## monoclinic Ni3IrZn in P2_1/c
r²SCAN results
heat of formation: -0.09 eV per atom

## FeNb4Se8 in P63/mmc
r²SCAN results
heat of formation: -0.96 eV per atom

## monoclinic Al2Sn2Se5 in C2/m
r²SCAN+rVV10 results
heat of formation: -0.64 eV per atom

## tetragonal V5Ga2Ge in I4/mcm
r²SCAN results
heat of formation: -0.30 eV per atom

## tetragonal ordered SrPt2Sn1.5Ge0.5 in P-4m2
r²SCAN results
heat of formation: -0.82 eV per atom

## rhombohedral CsMn(NO2)3 in R3
r²SCAN+U results
heat of formation: -0.86 eV per atom

## tetragonal Hf3Ru2Pt in P4/mmm
r²SCAN results
heat of formation: -0.88 eV per atom

## orthorhombic MoPt2GeSi2 in Pmc2_1
r²SCAN results
heat of formation: -0.55 eV per atom

## orthorhombic Fe4O3F5 in Cmcm
r²SCAN+U results
heat of formation: -2.19 eV per atom

## Hf2TiNi2Rh2As4 in Pm
r²SCAN results
heat of formation: -0.83 eV per atom

## CaSn2F11 in Ibam
r²SCAN results
heat of formation: -2.77 eV per atom

## orthorhombic TaNb2W2 in Cmcm
r²SCAN results
heat of formation: -0.05 eV per atom

## Na3BiCd2O6 in C2/m
r²SCAN results
heat of formation: -1.47 eV per atom

## rhombohedral ordered BiSb0.5As0.5 in R3m
r²SCAN+rVV10 results
heat of formation: 0.03 eV per atom

## orthorhombic MgAu2Ga3 in Immm
r²SCAN results
heat of formation: -0.29 eV per atom

## orthorhombic CuMgGeO4 in Imma
r²SCAN+U results
heat of formation: -1.93 eV per atom

## tetragonal YFeRuSi2 in I-4m2
r²SCAN results
heat of formation: -0.75 eV per atom

## orthorhombic NiPt2Zn8 in Immm
r²SCAN results
heat of formation: -0.34 eV per atom

## rhombohedral Na3Ag5Br8 in R-3m
r²SCAN+rVV10 results
heat of formation: -0.93 eV per atom

## hexagonal La6RhSb2 in P-62m
r²SCAN+rVV10 results
heat of formation: -0.89 eV per atom

## orthorhombic TlCuHfSe3 in Cmcm
r²SCAN results
heat of formation: -1.00 eV per atom

## triclinic Pd7Cu4In in P-1
r²SCAN results
heat of formation: -0.20 eV per atom

## orthorhombic SrYCoO4 in Cmcm
r²SCAN+U results
heat of formation: -2.69 eV per atom

## Nb2NiRh3 in Cmmm
r²SCAN results
heat of formation: -0.44 eV per atom